DFT results

Crystal, Symmetry, Case, Method, Remark, Result
Ga12Al2Li21, "P-1, triclinic", small pair separation, GGA-PBE, -, mean density of states in a window of roughly ±0.4 eV centred on E_F 0.183 states/eV per atom
OsCo2, "C2/c, monoclinic", -, revPBE, -, mean density of states in a window of roughly ±0.4 eV centred on E_F 1.219 states/eV per atom
NbTi2Hf2N5, "Cm, monoclinic", "neutral Ti on the Hf site (site 2 of 2), supercell size: 30 atoms", GGA-PBEsol, -, mean density of states in a window of roughly ±0.4 eV centred on E_F 0.385 states/eV per atom
Ta6In5, P63/mmc, "Ag substituting for In (next to 9 Ta), 1 in 20", r2SCAN+rVV10, -, mean density of states in a window of roughly ±0.4 eV centred on E_F 0.493 states/eV per atom
TiTa2Hf2Se10, "P3m1, trigonal", "neutral vacancy on the Se sublattice (site 4 of 10), supercell size: 45 atoms", rev-vdW-DF2, -, mean density of states in a window of roughly ±0.4 eV centred on E_F 0.423 states/eV per atom
MoWTe4, "Pm, monoclinic", -, vdW-DF, doubtful: it relaxed to a cell whose proportions differ from the given one's by over 8%, mean density of states in a window of roughly ±0.4 eV centred on E_F 0.306 states/eV per atom
Ta2HfC3, "Immm, orthorhombic", -, r²SCAN, -, mean density of states in a window of roughly ±0.4 eV centred on E_F 0.257 states/eV per atom
Pd2LaAs2, "I4/mmm, tetragonal", "Au substituting for Pd, 1/10 substitution", r²SCAN, -, mean density of states in a window of roughly ±0.4 eV centred on E_F 0.323 states/eV per atom
TaNb3, Fm-3m, "neutral Ta vacancy, 32-atom cell", GGA-PBE, -, mean density of states in a window of roughly ±0.4 eV centred on E_F 1.256 states/eV per atom
hexagonal close-packed palladium, -, "neutral N interstitial, supercell size: 36 atoms", GGA-PBEsol, doubtful, mean density of states in a window of roughly ±0.4 eV centred on E_F 1.486 states/eV per atom
CsCl-type HgCa, "Pm-3m, cubic", -, GGA-PBEsol, -, mean density of states in a window of roughly ±0.4 eV centred on E_F 0.587 states/eV per atom; ħω_p (directional average) 6.396 eV; direction-averaged ρλ 10.63 10⁻¹⁶ Ω m²
V2Zr, "I41/amd, tetragonal", "(001) biaxial strain, ε_∥ = +2.4%", LDA (VWN), -, mean density of states in a window of roughly ±0.4 eV centred on E_F 1.779 states/eV per atom